Calculated properties

La11Y5O24 in C2, (001) surface, ending in LaO2 over Y2O2, LaO2 and LaO2, from the bulk band edges by r2SCAN => ionisation energy 4.74 eV
Tm4O4(BO3)Cl in P21/c, Zr on Tm's site, site 4e at 0.07 0.62 0.41, in the growth that favours it most by r2SCAN with HSE06 band edges => formation energy at the VBM for charge state +1 -3.56 eV, formation energy at the VBM for charge state 0 1.68 eV, formation energy at the VBM for charge state -1 7.37 eV, formation energy at the VBM for charge state -2 13.38 eV, formation energy at the VBM for charge state -3 19.57 eV